## Ga2TeS (R3m), sheet, 2 layers
r2SCAN+D3(BJ) results
electron band mass: 0.21 m_0

## GeCN$_2$O (Cc, monoclinic)
DFT (r2SCAN) results
electron band mass: 0.68 m_0

## MgCdB$_4$H$_{16}$ (Cmm2, orthorhombic)
DFT (LDA) results
electron band mass: 0.56 m_0

## H$_{16}$As$_3$PF$_4$ (Cm, monoclinic)
PBE+D3(BJ) results
electron band mass: 0.60 m_0